First-principles data

Q: What does r2SCAN meta-GGA give for ordered InP<sub>0.75</sub>As<sub>0.25</sub> (R-3m)?
A: The elastic stiffness coefficient c<sub>33</sub> is 122.8 GPa, the elastic stiffness coefficient c<sub>44</sub> is 45.24 GPa, the Poisson's ratio (Voigt–Reuss–Hill average) is 0.294, the speed of sound (longitudinal, polycrystalline) is 4.649 km/s, the polycrystalline shear wave velocity is 2.509 km/s and the Debye temperature from elastic wave velocities is 300.8 K.

Q: What does rVV10 give for Cd<sub>3</sub>GeI<sub>8</sub> (R-3m)?
A: The elastic stiffness coefficient c<sub>33</sub> is 27.27 GPa, the elastic stiffness coefficient c<sub>44</sub> is 6.55 GPa, the ω<sub>max</sub>(Γ) of the simulation cell is 142.9 1/cm, the mixing energy relative to GeI<sub>2</sub> and CdI<sub>2</sub> in the R-3m structure is 2.933 meV per atom and the Poisson's ratio (Voigt–Reuss–Hill average) is 0.303.

Q: What does HSE12 give for CPb<sub>4</sub>Si<sub>3</sub> (P3m1)?
A: The elastic stiffness coefficient c<sub>33</sub> is 134.9 GPa, the elastic stiffness coefficient c<sub>44</sub> is 28.20 GPa, the Poisson's ratio (Voigt–Reuss–Hill average) is 0.248, the speed of sound (longitudinal, polycrystalline) is 3.782 km/s, the polycrystalline shear wave velocity is 2.189 km/s and the Debye temperature from elastic wave velocities is 242.7 K.

Q: What does DFT (PBEsol) give for Cd<sub>2</sub>HfZn<sub>3</sub> (P4/mmm)?
A: The elastic stiffness coefficient c<sub>33</sub> is 102.8 GPa, the elastic stiffness coefficient c<sub>44</sub> is 54.72 GPa, the Poisson's ratio (Voigt–Reuss–Hill average) is 0.327, the speed of sound (longitudinal, polycrystalline) is 3.732 km/s, the polycrystalline shear wave velocity is 1.894 km/s and the Debye temperature from elastic wave velocities is 244.6 K.

Task: estimate the DFT (PBEsol) result for GaSb<sub>3</sub>Zr<sub>2</sub> (P-4m2).
Answer: elastic stiffness coefficient c<sub>33</sub> 197.9 GPa, elastic stiffness coefficient c<sub>44</sub> 66.39 GPa, intraband plasma frequency ω<sub>p</sub> (isotropic average) 3.812 eV, ω<sub>p</sub> (basal plane) 4.495 eV, ħω_p,c 1.783 eV and direction-averaged ρλ 21.82 10⁻¹⁶ Ω m²

Task: estimate the DFT (PBEsol) result for GeLiP (R3m).
Answer: elastic stiffness coefficient c<sub>33</sub> 51.09 GPa, elastic stiffness coefficient c<sub>44</sub> 15.10 GPa, Poisson's ratio (Voigt–Reuss–Hill average) 0.242, speed of sound (longitudinal, polycrystalline) 4.919 km/s, polycrystalline shear wave velocity 2.871 km/s and Debye temperature from elastic wave velocities 358.7 K

Task: estimate the DFT (PBEsol) result for Mg<sub>2</sub>MoPt<sub>3</sub> (P4/mmm).
Answer: elastic stiffness coefficient c<sub>33</sub> 246.3 GPa, elastic stiffness coefficient c<sub>44</sub> 99.92 GPa, intraband plasma frequency ω<sub>p</sub> (isotropic average) 5.700 eV, ω<sub>p</sub> (basal plane) 6.203 eV, ħω_p,c 4.531 eV and direction-averaged ρλ 11.41 10⁻¹⁶ Ω m²

Q: What does BEEF-vdW give for ordered Hg<sub>0.25</sub>Cd<sub>0.75</sub>S<sub>0.75</sub>Se<sub>0.25</sub> (R3m)?
A: The elastic stiffness coefficient c<sub>33</sub> is 75.45 GPa, the elastic stiffness coefficient c<sub>44</sub> is 12.40 GPa, the Poisson's ratio (Voigt–Reuss–Hill average) is 0.358, the speed of sound (longitudinal, polycrystalline) is 3.515 km/s, the polycrystalline shear wave velocity is 1.654 km/s and the Debye temperature from elastic wave velocities is 182.8 K.

Q: What does DFT (PBEsol) give for AsCaGeRu<sub>2</sub> (I4mm)?
A: The elastic stiffness coefficient c<sub>33</sub> is 166.3 GPa, the elastic stiffness coefficient c<sub>44</sub> is 51.72 GPa, the intraband plasma frequency ω<sub>p</sub> (isotropic average) is 3.689 eV, the ω<sub>p</sub> (basal plane) is 3.423 eV, the ħω_p,c is 4.170 eV and the direction-averaged ρλ is 15.88 10⁻¹⁶ Ω m².

Q: What does DFT (PBEsol) give for NPdV<sub>2</sub> (P6<sub>3</sub>/mmc)?
A: The elastic stiffness coefficient c<sub>33</sub> is 421.5 GPa, the elastic stiffness coefficient c<sub>44</sub> is 86.92 GPa, the Poisson's ratio (Voigt–Reuss–Hill average) is 0.300, the speed of sound (longitudinal, polycrystalline) is 6.882 km/s, the polycrystalline shear wave velocity is 3.675 km/s and the Debye temperature from elastic wave velocities is 544.2 K.

Task: estimate the DFT (PBEsol) result for Sc3CuAl3Si2 (P-62m).
Answer: elastic stiffness coefficient c<sub>33</sub> 189.8 GPa, elastic stiffness coefficient c<sub>44</sub> 95.00 GPa, Poisson's ratio (Voigt–Reuss–Hill average) 0.220, speed of sound (longitudinal, polycrystalline) 7.369 km/s, polycrystalline shear wave velocity 4.413 km/s and Debye temperature from elastic wave velocities 571.8 K

Q: What does HISS give for LaCuAs (P63/mmc)?
A: The elastic stiffness coefficient c<sub>33</sub> is 136.7 GPa, the elastic stiffness coefficient c<sub>44</sub> is 61.38 GPa, the Poisson's ratio (Voigt–Reuss–Hill average) is 0.226, the speed of sound (longitudinal, polycrystalline) is 4.939 km/s, the polycrystalline shear wave velocity is 2.938 km/s and the Debye temperature from elastic wave velocities is 348.4 K.

Q: What does GFN1-xTB (tight binding) give for Ag<sub>3</sub>Cl<sub>4</sub>Cu (I-42m)?
A: The elastic stiffness coefficient c<sub>33</sub> is 51.27 GPa, the elastic stiffness coefficient c<sub>44</sub> is 8.82 GPa, the Poisson's ratio (Voigt–Reuss–Hill average) is 0.433, the speed of sound (longitudinal, polycrystalline) is 3.581 km/s, the polycrystalline shear wave velocity is 1.232 km/s and the Debye temperature from elastic wave velocities is 141.4 K.

Q: What does r2SCAN meta-GGA give for GaLa<sub>3</sub>Mg<sub>2</sub> (P-3m1)?
A: The elastic stiffness coefficient c<sub>33</sub> is 89.89 GPa, the elastic stiffness coefficient c<sub>44</sub> is 19.96 GPa, the Poisson's ratio (Voigt–Reuss–Hill average) is 0.254, the speed of sound (longitudinal, polycrystalline) is 3.759 km/s, the polycrystalline shear wave velocity is 2.159 km/s and the Debye temperature from elastic wave velocities is 231.0 K.

Q: What does DFT (PBEsol) give for ZrAuGe2 (P4/nmm)?
A: The elastic stiffness coefficient c<sub>33</sub> is 182.4 GPa, the elastic stiffness coefficient c<sub>44</sub> is 64.36 GPa, the Poisson's ratio (Voigt–Reuss–Hill average) is 0.303, the speed of sound (longitudinal, polycrystalline) is 4.529 km/s, the polycrystalline shear wave velocity is 2.410 km/s and the Debye temperature from elastic wave velocities is 307.8 K.

Task: estimate the DFT (PBEsol) result for NaRbK2OI2 (I4mm).
Answer: elastic stiffness coefficient c<sub>33</sub> 27.47 GPa, elastic stiffness coefficient c<sub>44</sub> 3.43 GPa, Poisson's ratio (Voigt–Reuss–Hill average) 0.303, speed of sound (longitudinal, polycrystalline) 2.716 km/s, polycrystalline shear wave velocity 1.443 km/s and Debye temperature from elastic wave velocities 149.1 K

Q: What does DFT (PBEsol) give for MoNbSi<sub>4</sub> (P4/mmm)?
A: The elastic stiffness coefficient c<sub>33</sub> is 458.6 GPa, the elastic stiffness coefficient c<sub>44</sub> is 201.4 GPa, the intraband plasma frequency ω<sub>p</sub> (isotropic average) is 3.641 eV, the ω<sub>p</sub> (basal plane) is 4.156 eV, the ħω_p,c is 2.288 eV and the direction-averaged ρλ is 21.93 10⁻¹⁶ Ω m².

Task: estimate the DFT (PBEsol) result for LiNaAl2S4 (I-4).
Answer: elastic stiffness coefficient c<sub>33</sub> 38.33 GPa, elastic stiffness coefficient c<sub>44</sub> 25.94 GPa, Poisson's ratio (Voigt–Reuss–Hill average) 0.336, speed of sound (longitudinal, polycrystalline) 5.415 km/s, polycrystalline shear wave velocity 2.692 km/s and Debye temperature from elastic wave velocities 325.4 K

Q: What does DFT (PBEsol) give for As<sub>6</sub>Bi<sub>2</sub>Sn<sub>3</sub> (R3m)?
A: The elastic stiffness coefficient c<sub>33</sub> is 73.60 GPa, the elastic stiffness coefficient c<sub>44</sub> is 41.99 GPa, the Poisson's ratio (Voigt–Reuss–Hill average) is 0.264, the speed of sound (longitudinal, polycrystalline) is 3.628 km/s, the polycrystalline shear wave velocity is 2.054 km/s and the Debye temperature from elastic wave velocities is 233.8 K.

Task: estimate the r2SCAN meta-GGA result for Sc2MoB6 (P6/mmm).
Answer: elastic stiffness coefficient c<sub>33</sub> 384.7 GPa, elastic stiffness coefficient c<sub>44</sub> 230.9 GPa, Poisson's ratio (Voigt–Reuss–Hill average) 0.133, speed of sound (longitudinal, polycrystalline) 10.44 km/s, polycrystalline shear wave velocity 6.797 km/s and Debye temperature from elastic wave velocities 1052 K

Task: estimate the DFT (PBEsol) result for Ga<sub>2</sub>PtRhTi<sub>2</sub> (P-6m2).
Answer: elastic stiffness coefficient c<sub>33</sub> 240.2 GPa, elastic stiffness coefficient c<sub>44</sub> 25.78 GPa, Poisson's ratio (Voigt–Reuss–Hill average) 0.371, speed of sound (longitudinal, polycrystalline) 4.934 km/s, polycrystalline shear wave velocity 2.236 km/s and Debye temperature from elastic wave velocities 307.4 K

Q: What does DFT (PBEsol) give for In<sub>2</sub>Nb<sub>2</sub>NiPdZn<sub>2</sub> (P-4m2)?
A: The elastic stiffness coefficient c<sub>33</sub> is 144.5 GPa, the elastic stiffness coefficient c<sub>44</sub> is 27.71 GPa, the Poisson's ratio (Voigt–Reuss–Hill average) is 0.414, the speed of sound (longitudinal, polycrystalline) is 4.422 km/s, the polycrystalline shear wave velocity is 1.696 km/s and the Debye temperature from elastic wave velocities is 227.5 K.

Q: What does DFT (PBEsol) give for ordered CdS<sub>0.25</sub>Se<sub>0.5</sub>Te<sub>0.25</sub> (I-4)?
A: The elastic stiffness coefficient c<sub>33</sub> is 62.41 GPa, the elastic stiffness coefficient c<sub>44</sub> is 21.90 GPa, the ω<sub>max</sub>(Γ) of the simulation cell is 255.2 1/cm, the Poisson's ratio (Voigt–Reuss–Hill average) is 0.363, the speed of sound (longitudinal, polycrystalline) is 3.583 km/s and the polycrystalline shear wave velocity is 1.661 km/s.

Q: What does DFT (PBEsol) give for CTiV (I4<sub>1</sub>md)?
A: The elastic stiffness coefficient c<sub>33</sub> is 201.5 GPa, the elastic stiffness coefficient c<sub>44</sub> is 129.2 GPa, the Poisson's ratio (Voigt–Reuss–Hill average) is 0.312, the speed of sound (longitudinal, polycrystalline) is 7.339 km/s, the polycrystalline shear wave velocity is 3.839 km/s and the Debye temperature from elastic wave velocities is 563.5 K.